Calculated properties

## (100)-oriented Mo5Ta3 surface [I4/mmm], 11.2 Å film
mBEEF results
remark: doubtful: it includes the strain energy of another functional's geometry
surface formation energy: 2.87 J m⁻²

## elpasolite TiNaRb2F6, oxygen replacing fluorine (O_F), 1 in 24
r²SCAN results
remark: doubtful
spin polarization P close to the Fermi level: 61.98 %

## L12 FeNi3
PBEsol+SOC results
magnetization M: 1.16 μB/atom
observed: saturation moment per atom 1.2 μB (Cu3Au type, ordered, approximate)

## Nb4Pd5 [I4/mmm]
r2SCAN+SOC results
electronic density of states near the Fermi level (within about 0.4 eV): 0.786 states/eV per atom

## (100)-oriented CuTiZr surface [P4/nmm], 7.6 Å film
r2SCAN+rVV10 results
electronic density of states near the Fermi level (within about 0.2 eV): 1.059 states/eV per atom

## (100)-oriented ZnNiRhHf surface [I-4m2], 6.0 Å film
PBEsol results
electron work function: 4.22 eV

## (110)-oriented VNb2Ti surface [F-43m], 4.5 Å film
r²SCAN results
electronic density of states near the Fermi level (within about 0.2 eV): 1.014 states/eV per atom
spin polarization P close to the Fermi level: 4.04 %
max. atomic spin moment ms: 2.004 μB

## InRuBa2O6 [Fm-3m], cadmium replacing indium (Cd_In), 1 in 4
LDA results
remark: not the ground state
total magnetic moment per cell: 11 μB
max. atomic spin moment ms: 1.783 μB

## Sn2Co4ScGe4 [I-42m]
HSEsol results
theoretical band gap Eg: 0.00 eV

## Cu3Ca2Ge [P6_3/mmc], neutral calcium vacancy (V_Ca), 36-atom cell, from the pure elements
PET-OMat-S (machine-learned potential) results
formation energy E_f: 1.18 eV

## Cu2Ti4O [Fd-3m], phosphorus replacing oxygen (P_O), 1 in 4
PBEsol+DMFT results
highest long-lived on-site d-electron moment in the paramagnetic (PM) phase: 0.448 μB
max. instantaneous d moment: 1.693 μB

## YSiTe3 [P-31m], antimony replacing tellurium (Sb_Te), 1 in 18
DD-r2SCANH results
remark: doubtful
theoretical maximum gap around the Fermi energy: 0.894 eV

## (11-20)-oriented Nb3ZrN4 surface [P-6m2], 4.5 Å film
HSE06 results
remark: doubtful: it includes the strain energy of another functional's geometry
surface formation energy: 2.66 J m⁻²

## Sc2Ni3Si [P63/mmc], (10-10) surface, 8.6 Å film
HSE06 results
electronic density of states near the Fermi level (within about 0.2 eV): 0.510 states/eV per atom

## (110)-oriented Mg2GeSiN4 surface [Pmn2_1], 8.4 Å film
HSE06 results
surface formation energy: 1.67 J m⁻²

## (11-20)-oriented AlCu2Co surface [R3m], 3.9 Å film
r²SCAN results
magnetization M: 0.44 μB/atom

## V4W [R-3m]
LDA (VWN) results
electronic density of states near the Fermi level (within about 0.2 eV): 1.453 states/eV per atom

## (10-10)-oriented Fe3CrNb2 surface [P6_3/mmc], 8.3 Å film
MACE-MPA-0 (machine-learned potential) results
surface formation energy: 2.48 J m⁻²

## α-AuTi, bismuth replacing gold (Bi_Au), 1 in 16
r2SCAN+SOC results
remark: doubtful: the average over energy may be far from the value at the Fermi level itself, and can even change the other way
electronic density of states near the Fermi level (within about 0.4 eV): 0.532 states/eV per atom

## In4Ga3N7 [I-4m2]
HSE06 results
theoretical maximum gap around the Fermi energy: 1.231 eV
theoretical ε(lowest unoccupied) − ε(highest occupied): 1.231 eV

## Sn3V2S10 [C2/m], isolated sheet, 2 layers
HSE03 results
remark: doubtful: the cells may be in different spin or electronic states, so their differences needn't come from the stated change
electron affinity χ: 6.26 eV

## HfTi4N4 [I4/m], (001) surface, 4.2 Å film
r2SCAN+SOC results
theoretical band gap Eg: 0.00 eV

## (0001)-oriented Cd3Gd surface [P6_3/mmc], 4.9 Å film
PBEsol results
surface formation energy: 0.91 J m⁻²

## (100)-oriented CoScH3 surface [Cmcm], 5.2 Å film
HSE06 results
theoretical band gap Eg: 0.00 eV

## Mo3TaSe8 [Pm]
LDA results
remark: doubtful: the average over energy may be far from the value at the Fermi level itself, and can even change the other way
electronic density of states near the Fermi level (within about 0.4 eV): 0.342 states/eV per atom

## (110)-oriented AlTiZr2 surface [Fm-3m], 7.2 Å film
HSEsol results
magnetization M: 0.77 μB/atom

## Ag3Cu [P4/nmm]
PBEsol results
formation energy: 0.03 eV atom⁻¹

## (100)-oriented Ga2PdCaGe surface [I4mm], 6.2 Å film
HSE06 results
electronic density of states near the Fermi level (within about 0.2 eV): 0.375 states/eV per atom

## ordered Hg0.25Zn0.75Se [P3m1]
HISS results
theoretical band gap Eg: 1.55 eV

## Al2ZnW [I4/mmm], gallium replacing aluminum (Ga_Al), 1 in 18
PBEsol results
electronic density of states near the Fermi level (within about 0.4 eV): 0.106 states/eV per atom

## Hf2TlC [P63/mmc], In substituting for Tl, 1 in 8
HSE06 results
electronic density of states near the Fermi level (within about 0.4 eV): 0.202 states/eV per atom

## SnBe2GeP4 [I-4], silicon replacing germanium (Si_Ge), 1 in 4
PET-MAD-S 1.6 (machine-learned potential) results
ΔE_sub: -0.42 eV